First-principles data

## magnesium cluster containing 3 atoms on alpha-cristobalite SiO2(101), single silanol density 4.9 per nm², no reaction with the surface
rev-vdW-DF2 results
remark: the same calculation in r2SCAN+rVV10 missed its lab check; may include a change of the surface itself
relative energy of the upright or heaped isomer with respect to the flat-lying isomer: 0.13 eV

## Sn ad-cluster of 6 atoms on Rh(111), no reaction with the surface
PBEsol results
remark: the same calculation in r2SCAN+rVV10 missed its lab check; a larger cell may hold a lower, longer shape
relative energy of the upright or heaped isomer with respect to the flat-lying isomer: 1.79 eV

## Zn ad-cluster of 6 atoms on Co(0001), no reaction with the surface
RPBE results
remark: the same calculation in r2SCAN+rVV10 missed its lab check; a larger cell may hold a lower, longer shape
relative energy of the upright or heaped isomer with respect to the flat-lying isomer: 0.20 eV

## Ta ad-cluster of 4 atoms on Pt(111), no reaction with the surface
PBEsol results
remark: the same calculation in r2SCAN+rVV10 missed its lab check; rests on an intact structure that is metastable against reacting with the surface
relative energy of the upright or heaped isomer with respect to the flat-lying isomer: 1.23 eV

## 6-atom palladium cluster supported on bare β-Si3N4(0001), no reaction with the surface
HSE06+D3(BJ)//r2SCAN+rVV10 results
remark: the same calculation in r2SCAN+rVV10 missed its lab check; a larger cell may hold a lower, longer shape; the surface is metastable, as it has a lower form; the flat form isn't level
relative energy of the upright or heaped isomer with respect to the flat-lying isomer: 2.29 eV

## supported Re3 cluster on the bare (10-10) facet of ZnO in the wurtzite (B4) structure, no reaction with the surface
r2SCAN+rVV10 results
remark: this method missed its lab check; rests on an intact structure that is metastable against reacting with the surface; the flat form may be barely stable, or a saddle
relative energy of the upright or heaped isomer with respect to the flat-lying isomer: 0.19 eV

## 3-atom Sn cluster adsorbed on H-passivated Si(100)-2×1, one H bonded to every dimer atom, no reaction with the surface
PBEsol results
remark: the same calculation in r2SCAN+rVV10 missed its lab check; rests on an intact structure that is metastable against reacting with the surface; the heaped form may be barely stable, or a saddle
relative energy of the upright or heaped isomer with respect to the flat-lying isomer: -0.74 eV

## Nb_4 on clean rutile TiO2(110), no reaction with the surface
HSE06+D3(BJ)//r2SCAN+rVV10 results
remark: the same calculation in r2SCAN+rVV10 missed its lab check; rests on an intact structure that is metastable against reacting with the surface; the program warned about an electronic state; depends on the slab's thickness
relative energy of the upright or heaped isomer with respect to the flat-lying isomer: 2.26 eV

## a 6-atom Sb cluster on bare GaAs(110), unreacted with the surface
HSE06+D3(BJ)//r2SCAN+rVV10 results
remark: the same calculation in r2SCAN+rVV10 missed its lab check
relative energy of the upright or heaped isomer with respect to the flat-lying isomer: -0.50 eV

## a 6-atom Mn cluster on a free monolayer of MoS2, with one top S in 16 missing, unreacted with the surface
HSE06+D3(BJ)//r2SCAN+rVV10 results
remark: the same calculation in r2SCAN+rVV10 missed its lab check; the program warned about an electronic state; its magnetic state differs between methods; the flat form isn't level
relative energy of the upright or heaped isomer with respect to the flat-lying isomer: -0.39 eV

## Mg_6 on clean TaC(100), no reaction with the surface
r2SCAN+rVV10 results
remark: this method missed its lab check; a larger cell may hold a lower, longer shape
relative energy of the upright or heaped isomer with respect to the flat-lying isomer: 1.38 eV

## a 6-atom Mn cluster on Ag(111), unreacted with the surface
RPBE results
remark: the same calculation in r2SCAN+rVV10 missed its lab check
relative energy of the upright or heaped isomer with respect to the flat-lying isomer: -0.02 eV

## supported Zn_5 cluster on hydroxylated α-Al2O3(0001) at a bridging-OH density of 15.3 nm⁻², no reaction with the surface
PBEsol results
remark: the same calculation in r2SCAN+rVV10 missed its lab check; the flat form isn't level
relative energy of the upright or heaped isomer with respect to the flat-lying isomer: -0.63 eV

## Ti_5 cluster supported on a MoTe2 monolayer, no reaction with the surface
rev-vdW-DF2 results
remark: the same calculation in r2SCAN+rVV10 missed its lab check; the flat form isn't level
relative energy of the upright or heaped isomer with respect to the flat-lying isomer: -1.22 eV

## Zn_5 on clean InP(110), no reaction with the surface
PBEsol results
remark: the same calculation in r2SCAN+rVV10 missed its lab check; the flat form isn't level
relative energy of the upright or heaped isomer with respect to the flat-lying isomer: 0.40 eV

## 5-atom Bi cluster on the bare, p(2×2)-reconstructed Ge(100) surface with buckled dimers, no reaction with the surface
r2SCAN+rVV10 results
remark: this method missed its lab check
relative energy of the upright or heaped isomer with respect to the flat-lying isomer: 0.31 eV

## a 4-atom Mg cluster on bare β-Mo2N(001), unreacted with the surface
RPBE results
remark: the same calculation in r2SCAN+rVV10 missed its lab check; a larger cell may hold a lower, longer shape; the heaped form may be barely stable, or a saddle
relative energy of the upright or heaped isomer with respect to the flat-lying isomer: 1.53 eV

## cluster of 3 antimony atoms on hydroxylated monoclinic HfO2(-111) with terminal and bridging OH densities of 2.3 and 2.3 per nm², no reaction with the surface
rev-vdW-DF2 results
remark: the same calculation in r2SCAN+rVV10 missed its lab check
relative energy of the upright or heaped isomer with respect to the flat-lying isomer: 0.02 eV

## adsorbed Pd5 cluster on the basal plane of monolayer 1T-HfS2, no reaction with the surface
rev-vdW-DF2 results
remark: the same calculation in r2SCAN+rVV10 missed its lab check
relative energy of the upright or heaped isomer with respect to the flat-lying isomer: 1.13 eV